Simulation summary

compound	system	functional	remark	result
β-Si₃N₄(0001) with mixed OH/NH termination (6.0 and 6.0 groups per nm², respectively)	reaction O-[C3H9Si]* + MoO2Cl2 → O-MoOCl2(O[C3H9Si])* at a full inhibitor layer of (dimethylamino)trimethylsilane (bound by SiMe3(NMe2) + H* → SiC3H9* + C2H7N; 2.0 per nm²), 1.50 nm² cell, gas at 10 Pa	transition-state theory on r²SCAN+rVV10	not checked against measurements; the slab has a lower form; with estimated vibrations	log10 of the net rate per site in s⁻¹ at 250 °C, for this reaction in the absence of competing ones -20.6; log10 of the net rate per site in s⁻¹ at 400 °C, for this reaction in the absence of competing ones -16.1; log10 of the net rate per site in s⁻¹ at 550 °C, for this reaction in the absence of competing ones -13.2
amorphous SiO2 with 4.1 OH per nm²	reaction [C8H11O2Si]* + Mo(CO)6 → [C8H11O2Si]Mo(CO)5* + CO at a full inhibitor layer of trimethoxy(phenyl)silane (bound by SiPh(OMe)3 + H* → SiC8H11O2* + CH4O; 2.1 per nm²), 1.45 nm² cell, gas at 10 Pa	transition-state theory on optB88-vdW//r²SCAN+rVV10	not checked against measurements; one patch of a glass that a learned potential made; the slab has a lower form; with estimated vibrations	log10 of the net rate per site in s⁻¹ at 150 °C, for this reaction in the absence of competing ones -5.2; log10 of the net rate per site in s⁻¹ at 250 °C, for this reaction in the absence of competing ones -4.1; log10 of the net rate per site in s⁻¹ at 350 °C, for this reaction in the absence of competing ones -3.4
bare (110) face of tungsten	reaction HfCp(NMe2)3 → Hf(NMe2)3* + C5H5* (HfCp(NMe2)3 = (cyclopentadienyl)tris(dimethylamido)hafnium), 1.13 nm² cell, gas at 10 Pa	transition-state theory on rev-vdW-DF2//r²SCAN+rVV10	this method missed its lab check on sticking probabilities; a higher saddle may lie on the way; crowded by its periodic images; the adsorbed molecule has a nearly broken bond; the product can fall back, so it assumes a further step that takes 1 s; the saddle may be that of another motion; with estimated vibrations	log10 of the net rate per site in s⁻¹ at 150 °C, for this reaction in the absence of competing ones -6.1; log10 of the net rate per site in s⁻¹ at 250 °C, for this reaction in the absence of competing ones -5.3; log10 of the net rate per site in s⁻¹ at 350 °C, for this reaction in the absence of competing ones -4.8; log10 of the net rate per site in s⁻¹ at 450 °C, for this reaction in the absence of competing ones -4.5
bare Cu(111)	reaction HfCp2Cl2 → Hf(C5H5)2Cl* + Cl* (HfCp2Cl2 = dichlorobis(cyclopentadienyl)hafnium) at a full inhibitor layer of acetic acid (bound by AcOH → C2H3O2* + ½ H2; 6.7 per nm²), less one molecule per cell,, 1.48 nm² cell, gas at 10 Pa	transition-state theory on r²SCAN+rVV10	not checked against measurements; a product has no bond to the surface, and might desorb; the inhibitors move aside, over an unknown barrier; the product can fall back, so it assumes a further step that takes 1 s; with estimated vibrations	log10 of the net rate per site in s⁻¹ at 150 °C, for this reaction in the absence of competing ones -20.0; log10 of the net rate per site in s⁻¹ at 250 °C, for this reaction in the absence of competing ones -18.8; log10 of the net rate per site in s⁻¹ at 350 °C, for this reaction in the absence of competing ones -17.9
bare Ru(0001)	reaction HfCp(NMe2)3 → C11H22HfN3* + H* (by C-H scission; HfCp(NMe2)3 = (cyclopentadienyl)tris(dimethylamido)hafnium) at a full inhibitor layer of 1-hexyne (bound by BuCCH → C6H9* + ½ H2; 6.3 per nm²), less one molecule per cell,, 1.57 nm² cell, gas at 10 Pa	transition-state theory on r²SCAN+rVV10	not checked against measurements; from a constrained structure, not a true saddle; the final products' energy is unknown; with estimated vibrations	log10 of the net rate per site in s⁻¹ at 150 °C, for this reaction in the absence of competing ones -56.5; log10 of the net rate per site in s⁻¹ at 250 °C, for this reaction in the absence of competing ones -47.0; log10 of the net rate per site in s⁻¹ at 350 °C, for this reaction in the absence of competing ones -40.6
amorphous HfO₂ with 6.7 OH/nm²	reaction O-H* + PH3 → O-PH2* + H2, 1.19 nm² cell, gas at 10 Pa	transition-state theory on HSE06-D3(BJ)//r²SCAN+rVV10	r2SCAN+rVV10 missed its lab check on sticking probabilities; a lower path may exist; one patch of a glass that a learned potential made; with estimated vibrations	log10 of the net rate per site in s⁻¹ at 150 °C, for this reaction in the absence of competing ones -20.4; log10 of the net rate per site in s⁻¹ at 250 °C, for this reaction in the absence of competing ones -16.3; log10 of the net rate per site in s⁻¹ at 350 °C, for this reaction in the absence of competing ones -13.5; log10 of the net rate per site in s⁻¹ at 450 °C, for this reaction in the absence of competing ones -11.5
amorphous Al2O3 with 7.2 OH per nm²	reaction O-H* + Ru(tmm)(CO)3 → O-Ru(CO)3(tmm·H)* (Ru(tmm)(CO)3 = tricarbonyl(trimethylenemethane)ruthenium) at a full inhibitor layer of butylphosphonic acid (bound by BuPO3H2 + OH* → PC4H10O3* + H2O; 5.4 per nm²), 1.11 nm² cell, gas at 10 Pa	transition-state theory on rev-vdW-DF2//r²SCAN+rVV10	not checked against measurements; a structure isn't fully relaxed; from a constrained structure, not a true saddle; one patch of a glass that a learned potential made; the final products' energy is unknown; the reference layer relaxed to a lower form; the slab has a lower form; with estimated vibrations	log10 of the net rate per site in s⁻¹ at 150 °C, for this reaction in the absence of competing ones -161.1; log10 of the net rate per site in s⁻¹ at 250 °C, for this reaction in the absence of competing ones -130.6; log10 of the net rate per site in s⁻¹ at 350 °C, for this reaction in the absence of competing ones -109.9
bare (110) face of molybdenum	reaction Zr(NMe2)4 → Zr(NMe2)3* + NMe2* (Zr(NMe2)4 = tetrakis(dimethylamido)zirconium), 1.12 nm² cell, gas at 10 Pa	transition-state theory on rev-vdW-DF2//r²SCAN+rVV10	this method missed its lab check on sticking probabilities; a higher saddle may lie on the way; crowded by its periodic images; the product can fall back, so it assumes a further step that takes 1 s	log10 of the net rate per site in s⁻¹ at 150 °C, for this reaction in the absence of competing ones 2.7; log10 of the net rate per site in s⁻¹ at 250 °C, for this reaction in the absence of competing ones 2.3; log10 of the net rate per site in s⁻¹ at 350 °C, for this reaction in the absence of competing ones 2.1; log10 of the net rate per site in s⁻¹ at 450 °C, for this reaction in the absence of competing ones 2.0
bare TiN(100) slab	reaction MoCl5 → MoCl4* + Cl* at a full inhibitor layer of butylamine (bound by BuNH2 → C4H10N* + ½ H2; 5.6 per nm²), 1.78 nm² cell, gas at 10 Pa	transition-state theory on rev-vdW-DF2//r²SCAN+rVV10	not checked against measurements; a product has no bond to the surface, and might desorb; from a constrained structure, not a true saddle; the adsorbed precursor is ionized, so this holds only at about one per cell; the product can fall back, so it assumes a further step that takes 1 s; with estimated vibrations	log10 of the net rate per site in s⁻¹ at 250 °C, for this reaction in the absence of competing ones -2.6; log10 of the net rate per site in s⁻¹ at 400 °C, for this reaction in the absence of competing ones -5.4; log10 of the net rate per site in s⁻¹ at 550 °C, for this reaction in the absence of competing ones -7.1